crystal & space group & theory & remark & ω$_{max}$(Γ) [cm⁻¹] \\
\hline
ordered InP$_{0.25}$As$_{0.75}$ & Cm, no. 8 & r²SCAN & without LO-TO splitting & 301 \\